PBEsol+D3 gives the aluminum indium nitride AlInN2 (P-4m2) a polycrystalline transverse sound velocity of 3.572 km s⁻¹ and a θD^el of 508.8 K.

DFT-r2SCAN predicts that Y4In3Cu intermetallic (Im-3m) has a polycrystalline transverse sound velocity of 2.265 km s⁻¹ and a θD^el of 256.0 K.

SevenNet-0+D3(BJ) (machine-learned potential) predicts that La3GdPt4Bi4 (P-43m) has a polycrystalline transverse sound velocity of 1.526 km s⁻¹ and a θD^el of 171.3 K.

DFT (LDA) gives the barium strontium fluoride BaSr3F8 (Pm-3m) a polycrystalline transverse sound velocity of 2.750 km s⁻¹ and a θD^el of 363.3 K.

MACE-MPA-0 (machine-learned potential) gives Ta2NbWCo12 (I4/mmm) a polycrystalline transverse sound velocity of 3.280 km s⁻¹ and a θD^el of 474.1 K.

DFT-PBE predicts that CsRb3K2Br6 (Cmmm) has a polycrystalline transverse sound velocity of 1.309 km s⁻¹ and a θD^el of 131.1 K.

PET-OMAD-S (machine-learned potential) predicts that AlAs3GaIn2P (Cm) has a polycrystalline transverse sound velocity of 2.490 km s⁻¹ and a θD^el of 284.0 K.

DFT-PBEsol predicts that the sodium copper palladium fluoride Na4CuPdF8 (P-1) has a polycrystalline transverse sound velocity of 2.053 km s⁻¹ and a θD^el of 292.8 K.

Stillinger-Weber (force field) gives S5Se2TeZn8 (Pm) a polycrystalline transverse sound velocity of 2.710 km s⁻¹ and a θD^el of 323.4 K.

DFT-PBEsol gives the gallium aluminum phosphide Ga4AlP5 (I-4m2) a polycrystalline transverse sound velocity of 3.683 km s⁻¹ and a θD^el of 447.2 K.

DFT (LDA) predicts that GeHfN8Si4 (R3m) has a polycrystalline transverse sound velocity of 5.459 km s⁻¹ and a θD^el of 856.2 K.

SevenNet-0 (machine-learned potential) gives Hg4TiGeSe8 (C2) a polycrystalline transverse sound velocity of 1.200 km s⁻¹ and a θD^el of 129.9 K.

DFT-PBE gives Na3LiH4 (Pm-3m) a polycrystalline transverse sound velocity of 4.110 km s⁻¹ and a θD^el of 574.3 K.

PET-OMAD-S (machine-learned potential) gives Al8As5Bi2Sb (I-42m) a polycrystalline transverse sound velocity of 2.551 km s⁻¹ and a θD^el of 286.9 K.

vdW-DF-cx gives the cesium rubidium chloride CsRb3Cl4 (Im-3m) a polycrystalline transverse sound velocity of 1.980 km s⁻¹ and a θD^el of 210.7 K.

MACE-MPA-0 (machine-learned potential) predicts that AgCd3Ni2PtSn3 (Pm) has a polycrystalline transverse sound velocity of 1.650 km s⁻¹ and a θD^el of 203.5 K.

SevenNet-l3i5 (machine-learned potential) gives CGe3Si4 (P-43m) a polycrystalline transverse sound velocity of 3.130 km s⁻¹ and a θD^el of 392.2 K.

MACE-MPA-0+D3(BJ) (machine-learned potential) gives the calcium magnesium silicide CaMg7Si4 (P-43m) a polycrystalline transverse sound velocity of 3.980 km s⁻¹ and a θD^el of 474.9 K.

SevenNet-l3i5 (machine-learned potential) gives Ca2Zr2SO5 (Pmn21) a polycrystalline transverse sound velocity of 3.788 km s⁻¹ and a θD^el of 510.6 K.

DFT-r2SCAN predicts that the hafnium zirconium nitride HfZrN2 (P4/mmm) has a polycrystalline transverse sound velocity of 3.940 km s⁻¹ and a θD^el of 572.6 K.

MACE-MPA-0 (machine-learned potential) gives Ni2CuAg3 intermetallic (Amm2) a polycrystalline transverse sound velocity of 2.049 km s⁻¹ and a θD^el of 279.4 K.

PET-OMAD-S (machine-learned potential) predicts that TaNbW12 (Cmmm) has a polycrystalline transverse sound velocity of 2.402 km s⁻¹ and a θD^el of 318.5 K.

PET-OMat-S+D3(BJ) (machine-learned potential) gives Ag2ClCuS3Te (Cm) a polycrystalline transverse sound velocity of 1.410 km s⁻¹ and a θD^el of 168.5 K.

DFT-PBEsol gives As3PTh4 (Im-3m) a polycrystalline transverse sound velocity of 2.110 km s⁻¹ and a θD^el of 247.2 K.